formula, system, theory, remark, result
the aqueous cleavage of the Si-N bond of Si(OH)2-NH in the ring Si(OH)2NH(SiH2NH)2 (a cluster model of silicon nitride) by water (helped by H3PO4), "3 further explicit waters, etchant at 1 mol/L, associative path", PBE0-D3(BJ)/SMD//B3LYP-D4, this method missed its lab check; the change with temperature is unreliable; ωB97M-V's Si-N barriers are far below those from measured etch rates, "log10 of the Eyring rate per bond in s⁻¹ (80 °C, 1 mol/L of etchant) 5.1; log10 of the Eyring rate per bond in s⁻¹ (160 °C, 1 mol/L of etchant) 4.7"
the aqueous cleavage of the Ge-O bond of Ge(GeH3)3-OH (a cluster model of germanium) by HF with H3O⁺, "3 further explicit waters, etchant at 1 mol/L, its parts already together, associative path", LC-ωPBE-D3(BJ)/SMD//B3LYP-D4, this method missed its lab check; the change with temperature is unreliable, "log10 of the Eyring rate per bond in s⁻¹ (80 °C, 1 mol/L of preassociated etchant) 9.1"
Si-N bond scission by aqueous H3PO4 in Si(OH)3-N(SiH3)2 (a model cluster for Si3N4), "associative attack at 1 molar etchant, with 3 more water molecules included explicitly", PBE0-D3(BJ)/SMD//B3LYP-D4, this method missed its lab check; the change with temperature is unreliable; ωB97M-V's Si-N barriers are far below those from measured etch rates, "log10 of the Eyring rate per bond in s⁻¹ (80 °C, 1 mol/L of etchant) 0.0; log10 of the Eyring rate per bond in s⁻¹ (160 °C, 1 mol/L of etchant) 0.2"
aqueous cleavage of the Si-O bond of Si(CH(CH3)2)(OH)2-OSiH3 (a cluster model of a low-k film or a silane's monolayer) by water (helped by H3PO4), "associative attack at 1 molar etchant, with 3 more water molecules included explicitly", LC-ωPBE-D3(BJ)/SMD//B3LYP-D4, this method missed its lab check; the change with temperature is unreliable, "log10 of the Eyring rate per bond in s⁻¹ (80 °C, 1 mol/L of etchant) -3.8; log10 of the Eyring rate per bond in s⁻¹ (160 °C, 1 mol/L of etchant) -2.8"
the aqueous cleavage of the Sn-N bond of Sn(OH)3-NHSn(OH)3 (a cluster model of the oxidised surface of a nitride of Sn) by water, "3 further explicit waters, in pure water, hydrolysis", LC-ωPBE-D3(BJ)/SMD//B3LYP-D4, "this method missed its lab check; the change with temperature is unreliable; the metal has fewer neighbors than in many solids, so may react far more easily than its film; the metal may hold too few waters; ωB97M-V's barriers on metals are below measured ones; forms with a further bridge, which can be much lower, were left out", "log10 of the Eyring rate per bond in s⁻¹ (80 °C, in pure water) 5.0; log10 of the Eyring rate per bond in s⁻¹ (160 °C, in pure water) 6.6"
Ge–Si bond cleavage in GeH2(SiH3)-SiH3 (SiGe cluster model) by HF with HCl in aqueous solution, "adduct-free direct pathway, 1 M etchant as a preformed complex, 3 added explicit waters", PBE0-D3(BJ)/SMD//B3LYP-D4, this method missed its lab check; the change with temperature is unreliable; ωB97M-V's barriers for Ge and SiGe are far above those from measured etch rates, "log10 of the Eyring rate per bond in s⁻¹ (80 °C, 1 mol/L of preassociated etchant) -13.5"
"cleavage of the Si–F bond by water, assisted by HF, in the Si(SiH3)3–F cluster model of halogen-etched silicon in aqueous solution", "associative attack at 1 molar etchant, with 3 more water molecules included explicitly", PBE0-D3(BJ)/SMD//B3LYP-D4, this method missed its lab check; the change with temperature is unreliable, "log10 of the Eyring rate per bond in s⁻¹ (80 °C, 1 mol/L of etchant) 0.6"
Nb–O bond cleavage in NbO(OH)2-ONbO(OH)2 (a cluster model of Nb2O5) by H2O2 in aqueous solution with the reagent's O–O bond left intact, "plus 3 explicit H2O, etchant conc. 1 M, route beginning with attachment of the incoming group to the metal", PBE0-D3(BJ)/SMD//B3LYP-D4, "this method missed its lab check; the change with temperature is unreliable; the metal has fewer neighbors than in many solids, so may react far more easily than its film; the metal may hold too few waters; ωB97M-V's barriers on metals are below measured ones; forms with a further bridge, which can be much lower, were left out", "log10 of the Eyring rate per bond in s⁻¹ (80 °C, 1 mol/L of etchant) 8.2"